compound	functional	charge on the niobium centre in the product by Hirshfeld partitioning [e]
gas-phase reaction of Nb((CH3)3CN)(N(CH3)2)3 with NH3 to form the addition product Nb((CH3)3CNH)(N(CH3)2)3(NH2)	ωB97X-D3(BJ)	0.85